Task: estimate the r2SCAN+U result for NiSeO₃·2H₂O (P2₁/c, monoclinic).
Answer: ΔE_f -1.11 eV per atom
As measured, it has a formation enthalpy of -271.11 kcal/mol for NiSeO3(H2O)2 (298 K).

Q: What does r2SCAN+rVV10 give for Cs₂KNaTe₂ (Ibam, orthorhombic)?
A: The ΔE_f is -1.24 eV per atom.

Task: estimate the r2SCAN+rVV10 result for ZnMnIn4S8 (Cm).
Answer: ΔE_f -0.83 eV per atom

Q: What does r2SCAN give for SrIrIn₄ (Cmcm, orthorhombic)?
A: The ΔE_f is -0.46 eV per atom.

Task: estimate the r2SCAN result for Y₃Co₃In (Cmcm, orthorhombic).
Answer: ΔE_f -0.20 eV per atom

Q: What does r2SCAN give for Ta4SiC2As (P-6m2)?
A: The ΔE_f is -0.61 eV per atom.

Q: What does r2SCAN+rVV10 give for Ag₂Te₃S (Cc, monoclinic)?
A: The ΔE_f is -0.01 eV per atom.

Q: What does r2SCAN give for La₂Ir₃AuAs₄ (P4̄m2, tetragonal)?
A: The ΔE_f is -0.83 eV per atom.

Q: What does r2SCAN give for VCr₂B₆ (P6/mmm, hexagonal)?
A: The ΔE_f is -0.49 eV per atom.

Task: estimate the r2SCAN result for RbMoO₂(AsO₄) (Fddd, orthorhombic).
Answer: ΔE_f -1.88 eV per atom

Q: What does r2SCAN+rVV10 give for CuAl2Cl8 (P21/c)?
A: The ΔE_f is -1.54 eV per atom.

Q: What does r2SCAN+rVV10 give for Na2TlGaSe4 (I-42m)?
A: The ΔE_f is -0.83 eV per atom.